{"formula": "Ga₂PAs", "sg": "P3m1", "xc": "PET-OMat-S+D3(BJ) (machine-learned potential)", "lowest optical phonon at the zone centre (negative if imaginary) [cm⁻¹]": 56.45}
{"formula": "zincblende CdS", "sg": "F-43m", "case": "biaxially strained by +1.5% in the (111) plane", "xc": "GGA-PBE", "lowest optical phonon at the zone centre (negative if imaginary) [cm⁻¹]": 207.4}
{"formula": "MgAg₂", "sg": "Cmcm", "case": "at 4 GPa", "xc": "WC", "remark": "doubtful: it relaxed to a cell whose proportions differ from the given one's by over 8%", "lowest optical phonon at the zone centre (negative if imaginary) [cm⁻¹]": 37.39}
{"formula": "PtS₂", "sg": "P-3m1", "case": "biaxially strained by +1% in the (0001) plane", "xc": "r²SCAN+rVV10", "remark": "doubtful: it relaxed to a cell whose proportions differ from the given one's by over 8%", "lowest optical phonon at the zone centre (negative if imaginary) [cm⁻¹]": 301.8}
{"formula": "RbNbNCl", "sg": "P-6m2", "xc": "MACE-MPA-0 (machine-learned potential)", "lowest optical phonon at the zone centre (negative if imaginary) [cm⁻¹]": -156.8}
{"formula": "SnSi₇", "sg": "P-43m", "case": "biaxially strained by -1% in the (001) plane", "xc": "PET-OMAD-S (machine-learned potential)", "lowest optical phonon at the zone centre (negative if imaginary) [cm⁻¹]": 79.51}
{"formula": "CdZnTe2", "sg": "P-4m2", "xc": "AM05", "lowest optical phonon at the zone centre (negative if imaginary) [cm⁻¹]": 49.07}
{"formula": "h-ScN", "xc": "PW91", "lowest optical phonon at the zone centre (negative if imaginary) [cm⁻¹]": 220.3}
{"formula": "TiRuPtSi₂", "sg": "I-4m2", "xc": "PET-OMat-S (machine-learned potential)", "lowest optical phonon at the zone centre (negative if imaginary) [cm⁻¹]": 68.45}
{"formula": "CrMoO₆", "sg": "P4mm", "xc": "PET-MAD-S 1.6 (machine-learned potential)", "lowest optical phonon at the zone centre (negative if imaginary) [cm⁻¹]": -248.0}
{"formula": "MgZnW₂O₈", "sg": "P2", "xc": "GGA-PBEsol", "lowest optical phonon at the zone centre (negative if imaginary) [cm⁻¹]": 95.24}
{"formula": "Pb₃In₂O₆", "sg": "I4/mmm", "xc": "r²SCAN", "lowest optical phonon at the zone centre (negative if imaginary) [cm⁻¹]": -138.1}